## AgNi2Ga (space group P4/mmm), on the lattice of PdNi2Ga
HSE06 results
remark: doubtful: it relaxed to a cell whose proportions differ from the given one's by over 8%
minimum optical phonon frequency ω$_{min}$ at the Γ point (imaginary modes negative): 21.01 1/cm

## Ag2CdGeSe2Te2 (space group Fmm2)
PBEsol results
ΔE$_f$: -0.17 eV atom⁻¹

## Cs2Ga2Bi2O (space group C2/m)
r²SCAN results
mean atomic volume: 32.5 Å^3/atom

## ordered Ba$_{0.5}$Ca$_{0.5}$ZnSn (space group No. 164)
AM05 results
remark: doubtful: it relaxed to a cell whose proportions differ from the given one's by over 8%
ΔE$_f$: -0.52 eV atom⁻¹